Calculated properties

Task: estimate the DFT (PBEsol) result for InHf3O (space group Cmcm) ((001) biaxial strain, ε = +3%).
Answer: average DOS within approximately ±0.2 eV of the Fermi level 0.524 states/eV per atom, strain energy 21.27 meV/atom and ⟨σ_∥⟩ (tension positive) 5.885 GPa

Task: estimate the HSE06 hybrid DFT result for Au2CaSrF8 (space group I422) (remark: doubtful: a missing or small moment may come from starting with too little spin, or none).
Answer: calculated energy gap 0.00 eV